[PBEsol] In2AlP2As (Imm2), uniaxial strain ∥ [010]: -1% (remark: doubtful): static dielectric constant = 14